{"formula": "trigonal W₃MoS₄Te₄", "sg": "P3m1, #156", "case": "V_W⁰ (site 2 of 3), supercell size: 36 atoms, reference: pure elements", "xc": "SevenNet-l3i5+D3(BJ) (machine-learned potential)", "formation energy [eV]": 2.3}
{"formula": "tetragonal Ti₂SnSiO₈", "sg": "I4̄m2, #119", "xc": "DFT (PBEsol)", "hole mass (harmonic mean over directions) [m_e]": 1.389, "highest zone-centre vibration of the computed cell [cm⁻¹]": 928.6}
{"formula": "α-PbO2-type SnO₂(100) surface", "case": "film 7.2 angstroms in thickness", "xc": "rigid-ion Morse (force field)", "surface energy [J/m2]": 2.6}
{"formula": "orthorhombic AgBiS(010) surface", "sg": "Pnma, #62", "case": "film 8.8 angstroms in thickness", "xc": "DFT (PBEsol)", "work function [eV]": 4.5}
{"formula": "SnGe", "sg": "F-43m", "case": "(110) surface, 6.6 Å film, hydrogen-capped", "xc": "rev-vdW-DF2", "ionization potential [eV]": 4.8}
{"formula": "tetragonal HfZrGe₂O₈", "sg": "I4̄m2, #119", "xc": "r2SCAN meta-GGA", "theoretical band gap [eV]": 5.0}
{"formula": "alpha-quartz-type GaAsO₄", "sg": "P3₁21, #152", "xc": "DFT (PBEsol)", "electron effective mass [m_e]": 0.42}
{"formula": "Ti", "case": "(10-10) film, about 14 Å thick, with Ta for the outermost Ti", "xc": "DFT (PBE)", "magnetic moment [μB/atom]": 0.1}
{"formula": "orthorhombic PdNiSi₂", "sg": "Pmn2₁, #31", "case": "In_Si (site 2 of 2), 1 of 16 replaced", "xc": "r2SCAN meta-GGA", "density of states within about 0.4 eV of the Fermi level [states/eV per atom]": 0.269}
{"formula": "Al4As3Sb", "sg": "Cm", "case": "(010) surface, 8.2 Å film", "xc": "r2SCAN meta-GGA", "surface energy [J/m2]": 0.7}
{"formula": "orthorhombic GeZrO₄(100) surface", "sg": "Cmmm, #65", "case": "film 6.5 angstroms in thickness", "xc": "DFT (PBEsol)", "theoretical smallest direct gap [eV]": 1.768}
{"formula": "monoclinic Na₃In₂CoO₆(010) surface", "sg": "C2/m, #12", "case": "film 14.1 angstroms in thickness", "xc": "DFT-LDA", "ionization potential [eV]": 4.0}
{"formula": "RhCo2", "sg": "P-3m1", "case": "(10-10) surface, 9.0 Å film", "xc": "DFT (PBE)", "surface energy [J/m2]": 2.2}
{"formula": "monoclinic SnNbVS₆", "sg": "Cm, #8", "case": "ultrathin sheet, 2-layer stack", "xc": "PBE+D3(BJ)", "cleavage energy [J/m2]": 0.5}
{"formula": "hexagonal KSnAs(101̄0) surface", "sg": "P6₃mc, #186", "case": "film 7.1 angstroms in thickness", "xc": "r2SCAN meta-GGA", "mean distance to the nearest neighbour [Å]": 2.859, "distance between the film's outermost nuclei [Å]": 6.194, "shortest distance between two atoms [Å]": 2.682}
{"formula": "orthorhombic TiCrO₄(100) surface", "sg": "Pmn2₁, #31", "case": "film 4.4 angstroms in thickness", "xc": "WC", "electron affinity [eV]": 4.6}